Computed values

crystal  system  functional  minimum adsorbate–surface N–Rh distance [Å]
N* on Rh(111) with 6.0 pre-adsorbed Cl* per nm²  1.01 nm² cell  rev-vdW-DF2  1.86